Si4NbC3N2 (R-3m) | r²SCAN | DOS within ~0.2 eV of EF: 0.205 states/eV per atom